- clean (110) surface of molybdenum, Mo atom (bonded to 5 Cl, and to 2 Mo of the surface) of intact adsorbed MoCl5, 0.89 nm⁻² coverage: RPBE ΔSCF on r²SCAN+rVV10 geometries (remark: its lab check passed, but had no case like this; may be in another magnetic state; at best metastable, as a reacted form is lower; less sure for a transition metal in a compound) Mo 3d5/2 core-level binding energy relative to E$_F$ (calibrated against one experimental peak) 227.99 eV, binding energy offset of the molybdenum 3d5/2 photoemission peak from the substrate's own peak 0.09 eV